Calculated properties

Within r²SCAN+rVV10, Hf2TiCrN4 in I-4m2 is found to have a magnetic moment per atom of 0.36 Bohr magnetons per atom.
Within mBEEF, a two-dimensional (2D) nanosheet of CoO₈Cl₂ in R3̄, no. 148 (1-layer-thick film) is found to have a magnetic moment per atom of 0.27 Bohr magnetons per atom.
Within GGA-PBEsol, the (110) Ti₂CrIr surface in Fm3̄m, no. 225 (film thickness 4.3 Å) is found to have a magnetic moment per atom of 0.56 Bohr magnetons per atom.
Within r²SCAN, the (112̄0) SrCoGe₂ surface in R3̄m, no. 166 (film thickness 8.0 Å) (remark: doubtful) is found to have a magnetic moment per atom of 0.33 Bohr magnetons per atom.
Within GGA-PBEsol, the (100) Co₄Ni₅ surface in I4/mmm, no. 139 (film thickness 14.7 Å) is found to have a magnetic moment per atom of 1.12 Bohr magnetons per atom.
the (001) CoPd₂ surface in I4/mmm, no. 139 (film thickness 22.2 Å) was studied in HSE, where its magnetic moment per atom equals 0.94 Bohr magnetons per atom.
Within GGA-PBEsol, the (110) VWFe₂ surface in P4/mmm, no. 123 (film thickness 3.9 Å) (remark: doubtful) is found to have a magnetic moment per atom of 0.23 Bohr magnetons per atom.
Within r²SCAN, the (10-10) surface of Ba2TiMnSe6 in P-3m1 (18.0 Å film) (remark: not the ground state) is found to have a magnetic moment per atom of 0.29 Bohr magnetons per atom.